{"formula": "jacobsite (MnFe2O4)", "xc": "DFT (r2SCAN)", "density [g/cm³]": 5.06, "energy above competing phases [meV/atom]": 1, "cohesive energy [eV/atom]": 5.21, "states at Fermi level [per eV per atom]": 0.03, "expt.": "density 4.87 g/cm³ (spinel, X-ray density)"}
{"formula": "orthorhombic Ba2CaBi2", "sg": "No. 36", "xc": "r2SCAN+rVV10", "density [g/cm³]": 5.61, "energy above competing phases [meV/atom]": 1, "cohesive energy [eV/atom]": 3.51}
{"formula": "tetragonal CsAgPoTe", "sg": "No. 129", "xc": "r2SCAN+rVV10", "density [g/cm³]": 6.54, "energy above competing phases [meV/atom]": 93, "cohesive energy [eV/atom]": 2.72, "states at Fermi level [per eV per atom]": 0.43}
{"formula": "cubic double perovskite Ba2ZnWO6", "xc": "DFT (r2SCAN)", "density [g/cm³]": 7.67, "energy above competing phases [meV/atom]": -17, "cohesive energy [eV/atom]": 5.76}
{"formula": "TiBe2Zn", "sg": "R-3m", "xc": "DFT (PBEsol)", "density [g/cm³]": 4.75, "states at Fermi level [per eV per atom]": 0.56}
{"formula": "monoclinic LiCrTcO4", "sg": "No. 7", "xc": "r2SCAN+U", "density [g/cm³]": 5.09}
{"formula": "hexagonal RbAgSe", "sg": "No. 194", "xc": "DFT (PBE)", "density [g/cm³]": 4.87, "energy above competing phases [meV/atom]": -37, "cohesive energy [eV/atom]": 2.67}
{"formula": "orthorhombic KSnF3", "sg": "No. 62", "case": "spin polarisation off", "xc": "DFT (r2SCAN)", "density [g/cm³]": 3.81, "cohesive energy [eV/atom]": 3.90}
{"formula": "tetragonal AuGaSn", "sg": "No. 129", "xc": "DFT (r2SCAN)", "density [g/cm³]": 9.69, "cohesive energy [eV/atom]": 3.29, "states at Fermi level [per eV per atom]": 0.33}
{"formula": "rhombohedral LiTa(BO3)2", "sg": "No. 148", "xc": "DFT (r2SCAN)", "density [g/cm³]": 5.15, "energy above competing phases [meV/atom]": 61, "cohesive energy [eV/atom]": 6.62}
{"formula": "tetragonal Na2MgC4", "sg": "No. 119", "xc": "DFT (r2SCAN)", "density [g/cm³]": 1.47, "energy above competing phases [meV/atom]": 267}
{"formula": "tetragonal Ba3FeRuO7", "sg": "No. 107", "xc": "DFT (r2SCAN)", "density [g/cm³]": 6.48, "energy above competing phases [meV/atom]": 29, "cohesive energy [eV/atom]": 5.37, "states at Fermi level [per eV per atom]": 0.09}